Calculated properties

1. CuSrO$_{2}$ in Cmcm, (100) surface, 8.9 Å film: HISS near-Fermi-level density of states (DOS, window half-width ≈ 0.2 eV) 0.212 states/eV per atom
2. FeCo4Pt5 in Pmmm, (110) surface, 6.5 Å film: r2SCAN near-Fermi-level density of states (DOS, window half-width ≈ 0.2 eV) 0.743 states/eV per atom, spin polarization near the Fermi level -43.19 %, maximum spin magnetic moment on a single atom 3.430 μ_B
3. Mo$_{6}$WTa$_{2}$ in C2/m: OFR2 near-Fermi-level density of states (DOS, window half-width ≈ 0.2 eV) 0.494 states/eV per atom
4. ThBrCl in P2$_{1}$/m, two-dimensional crystal, 1 layer: TASK near-Fermi-level density of states (DOS, window half-width ≈ 0.2 eV) 0.417 states/eV per atom
5. CuTiZr in P4/nmm: TM near-Fermi-level density of states (DOS, window half-width ≈ 0.2 eV) 0.679 states/eV per atom
6. Ba4PtAg2 in C2/m, (110) surface, 4.5 Å film: PBEsol near-Fermi-level density of states (DOS, window half-width ≈ 0.2 eV) 0.888 states/eV per atom
7. CuPt$_{3}$Sc$_{3}$Ge$_{2}$ in P$\bar{6}$2m, (10$\bar{1}$0) surface, 22.7 Å film: HISS near-Fermi-level density of states (DOS, window half-width ≈ 0.2 eV) 0.358 states/eV per atom
8. U$_{2}$SbAsSe$_{2}$ in P2$_{1}$/m, (010) surface, 8.0 Å film: LDA near-Fermi-level density of states (DOS, window half-width ≈ 0.2 eV) 2.768 states/eV per atom, spin polarization near the Fermi level 82.45 %, maximum spin magnetic moment on a single atom 2.038 μ_B